Calculated properties

When the (100) surface of Nb6WPd (space group I4/mmm) (9.2 Å film) is calculated with DFT-r2SCAN, the average DOS within approximately ±0.2 eV of the Fermi level is 1.036 states/eV per atom.
We ran DFT-PBEsol on the point defect S(O) in Sr2OBr2 (space group #72) (1/6 substitution) and found that its calculated largest Eg near the Fermi energy is 2.917 eV and its calculated E_gap (HOMO-LUMO) is 2.917 eV.
We ran r2SCAN+D4 on the (11-20) surface of InAlBP3 (space group #156) (3.7-Å-thick slab) and found that its VBM depth below vacuum is 5.78 eV.
We ran DFT-HSE06 on RaThN2 (space group #194) and found that its calculated largest Eg near the Fermi energy is 1.219 eV and its calculated E_gap (HOMO-LUMO) is 1.219 eV.
We ran PET-MAD-S 1.6 (machine-learned potential) on LuScNb2Si2 (space group #99) and found that its volume is 19.1 Å³ per atom.
When the neutral point defect Co(Mn) in MnRhCoZn (space group #216) (32-atom cell, μi = μi(pure element)) is calculated with r2SCAN+rVV10, the energy of formation is -0.07 eV.
When the (001) surface of V4Pd5 (space group #139) (7.4-Å-thick slab) is calculated with DFT-r2SCAN, the γ_surf is 1.97 J/m2.
When the neutral point defect Co(Ir) in Sc4IrCo2 (space group #166) (28-atom cell, μi = μi(pure element)) is calculated with DFT (LDA) (remark: doubtful: it includes the strain energy of another functional's geometry), the energy of formation is 1.47 eV.
When the neutral point defect Rh(Ti) (next to 8 Ti) in Ti5Rh3 (space group #229) (Rh-rich case, periodic cell with 32 atoms) is calculated with DFT-r2SCAN, the energy of formation is -2.58 eV.
We ran DFT-r2SCAN on Hf2NbAl (space group #63) and found that its heat of formation is -0.25 eV atom⁻¹.
As measured, SrTiP2O8 (phase not stated) has an optical gap of 3.6 eV (UV absorption edge, UV-Vis absorption). When SrTiP2O8 (space group #15) is calculated with DFT-HSE06, the calculated largest Eg near the Fermi energy is 4.607 eV and the calculated E_gap (HOMO-LUMO) is 4.607 eV.
We ran DFT-HSE06 on the (11-20) surface of EuCdPb (space group #186) (10.0-Å-thick slab) (remark: doubtful) and found that its average DOS within approximately ±0.2 eV of the Fermi level is 0.161 states/eV per atom.
We ran r2SCAN+rVV10 on the (11-20) surface of Ga4AlAs4Sb (space group R3m) (8.1 Å film) and found that its conduction band minimum below the vacuum level is 4.00 eV.
We ran r2SCAN+D3(BJ)-ATM on α-BaZrP2O8 and found that its calculated largest Eg near the Fermi energy is 5.010 eV and its calculated E_gap (HOMO-LUMO) is 5.010 eV.
When MgGaAlSe2TeS (space group #1) is calculated with revM06, the ΔH_mix relative to MgGaAlSe2Te2 (C2) and MgGaAlSe2S2 (C2) is 10.46 meV per atom.
We ran DFT-PBEsol on the (001) surface of BaCuAs (space group P213) (9.9 Å film) and found that its VBM depth below vacuum is 3.01 eV.
When Hf5NbB4 (space group #83) is calculated with DFT-HSE06, the calculated energy band gap is 0.00 eV.
We ran PET-OMat-S (machine-learned potential) on a neutral Re-on-W antisite in W2MoReS8 (space group Imm2) (24-atom cell, from the pure elements) (remark: doubtful: it includes the strain energy of another functional's geometry) and found that its energy of formation is 1.39 eV.
We ran BLYP on the (11-20) surface of Ti2TaNbC3 (space group R3m) (7.7 Å film) (remark: doubtful: it includes the strain energy of another functional's geometry) and found that its γ_surf is 2.71 J/m2.
We ran r2SCAN+D3(BJ)-ATM on the (11-20) surface of Na2SrO2 (space group P-3m1) (5.6 Å film) and found that its γ_surf is 1.13 J/m2.
We ran DFT-PBEsol on Cs2U2HfTiTe10 (space group P2/m) and found that its mean interatomic distance between titanium and its 8 nearest neighbouring atoms is 2.869 angstrom and its mean interatomic distance between hafnium and its 8 nearest neighbouring atoms is 2.905 angstrom.
We ran DFT-HSE06 on the (010) surface of TaVWSi6 (space group #42) (11.9-Å-thick slab) and found that its work function φ is 4.31 eV.
When an isolated sheet of In2Ga2SSe3 (space group #6) (number of layers: 2) is calculated with mTASK, the orientationally averaged effective hole mass (harmonic average) is 5.233 mₑ.
We ran DFT-PBEsol on the (11-20) surface of Rh2CoAl (space group P3m1) (8.0 Å film) and found that its average DOS within approximately ±0.2 eV of the Fermi level is 1.229 states/eV per atom, its spin polarization near EF is -13.96 % and its largest single-site spin moment (m_max) is 1.484 Bohr magnetons.